According to TASK, an O vacancy whose neighbors include 2 N in place of 2 O, near the interface of a-Al$_2$O$_3$ on a-InGaZnO$_4$ (d$_{int}$ = 5.1 Å (in a-Al$_2$O$_3$, from interface #1)) (remark: one site in one model; a metastable level in HSE06; the defect moves or rebonds away from this site; includes a wider rearrangement of the stack; the same calculation in HSE06 missed its lab check) has a transition level above valence band of amorphous InGaZnO4 (+1/0) of 1.36 eV. At the TASK level, W substituting for Ga together with added H near the amorphous SiO$_2$/amorphous InGaZnO$_4$ interface (structural model 2) (d$_{int}$ = 2.5 Å (in a-InGaZnO$_4$, from interface #1)) (remark: one site in one model; one charge is only metastable; the glass itself may hold the carrier; the passivant doesn't stay bonded at the defect; includes a wider rearrangement of the stack; an unsure charge correction; its depth differs with its charge; the same calculation in HSE06 missed its lab check) shows a transition level above valence band of amorphous InGaZnO4 (+4/+3) of 2.54 eV and a transition level above valence band of amorphous InGaZnO4 (+2/+1) of 2.56 eV.